Computed values

Calculations on a GaV gate electrode on amorphous Al₂O₃ with r2SCAN with HSE06 band edges (remark: a learned potential made the glass; doubtful) yield a hole barrier of 4.16 eV.